F_1 on clean ZrN(100) by transition-state theory on RPBE with r2SCAN+rVV10's prefactor (remark: the same calculation in r2SCAN+rVV10 missed its lab check on barriers; the program warned about an electronic state) => rate per path of hopping in the easiest direction (25 °C) 13 s⁻¹, rate per path of hopping in the easiest direction (100 °C) 2500 s⁻¹, rate per path of hopping in the easiest direction (250 °C) 940000 s⁻¹, rate per path of hopping in the easiest direction (400 °C) 2.6e+07 s⁻¹
B/Rh(110) (single adatom) by transition-state theory on PBEsol (remark: the same calculation in r2SCAN+rVV10 missed its lab check on barriers) => rate per path of hopping in the easiest direction (25 °C) 3.4e+06 s⁻¹, rate per path of hopping in the easiest direction (100 °C) 6.9e+07 s⁻¹, rate per path of hopping in the easiest direction (250 °C) 2.2e+09 s⁻¹, rate per path of hopping in the easiest direction (400 °C) 1.5e+10 s⁻¹
a single Hf adatom on bare WC(0001), ending in W by transition-state theory on rev-vdW-DF2 with r2SCAN+rVV10's prefactor (remark: the same calculation in r2SCAN+rVV10 missed its lab check on barriers) => rate per path of hopping in the easiest direction (25 °C) 3.3e+09 s⁻¹, rate per path of hopping in the easiest direction (100 °C) 1.1e+10 s⁻¹, rate per path of hopping in the easiest direction (250 °C) 4.6e+10 s⁻¹
Pd/Au(111) (single adatom) by transition-state theory on RPBE with r2SCAN+rVV10's prefactor (remark: the same calculation in r2SCAN+rVV10 missed its lab check on barriers) => rate per path of hopping in the easiest direction (25 °C) 3.8e+10 s⁻¹, rate per path of hopping in the easiest direction (100 °C) 8.7e+10 s⁻¹
single Co adatom on Al(111) with 0.25 ML Zr substituted into the top layer by transition-state theory on RPBE with r2SCAN+rVV10's prefactor (remark: not checked against measurements; the adatom is metastable, as it's lower once it enters or rearranges the surface; functionals disagree on its spin; the added element's arrangement is assumed) => rate per path of hopping in the easiest direction (25 °C) 4.6e+06 s⁻¹, rate per path of hopping in the easiest direction (100 °C) 7.7e+07 s⁻¹, rate per path of hopping in the easiest direction (250 °C) 1.9e+09 s⁻¹, rate per path of hopping in the easiest direction (400 °C) 1.2e+10 s⁻¹
Ge/W(211) (single adatom) by transition-state theory on RPBE with PBEsol's prefactor (remark: the same calculation in r2SCAN+rVV10 missed its lab check on barriers) => rate per path of hopping in the easiest direction (25 °C) 170000 s⁻¹, rate per path of hopping in the easiest direction (100 °C) 4.8e+06 s⁻¹, rate per path of hopping in the easiest direction (250 °C) 2.2e+08 s⁻¹, rate per path of hopping in the easiest direction (400 °C) 1.8e+09 s⁻¹
atomic Hf on a single SnS2 sheet (1T polytype, isolated adatom) by transition-state theory on r2SCAN+rVV10 (remark: this method missed its lab check on barriers; may depend on the cell and k-mesh; the prefactor is assumed, and may be tenfold off) => rate per path of hopping in the easiest direction (25 °C) 0.24 s⁻¹, rate per path of hopping in the easiest direction (100 °C) 150 s⁻¹, rate per path of hopping in the easiest direction (250 °C) 250000 s⁻¹, rate per path of hopping in the easiest direction (400 °C) 1.6e+07 s⁻¹
a single Ru adatom on Co(0001) with Ni in a quarter of its top layer by transition-state theory on r2SCAN+rVV10 with RPBE's prefactor (remark: not checked against measurements; the added element's arrangement is assumed; only a scale, as the barrier is under 3 kT) => rate per path of hopping in the easiest direction (400 °C) 1.4e+11 s⁻¹